DFT results

Q: What does SevenNet-l3i5 (machine-learned potential) give for Tl2AgTiF6 (space group Fm-3m)?
A: The formation enthalpy is -2.30 eV atom⁻¹.

Task: estimate the PBE result for a neutral Al interstitial in MgCuAl2 (space group Cmcm) (32-atom cell).
Answer: average DOS within approximately ±0.4 eV of the Fermi level 0.266 states/eV per atom

Q: What does PBE give for the (11-20) surface of BaCaGa4P4 (space group P-3m1) (7.9 Å film)?
A: The electron affinity (EA) is 3.13 eV.

Task: estimate the PBEsol result for InAlO3 (space group Cm).
Answer: electron band mass 0.26 m0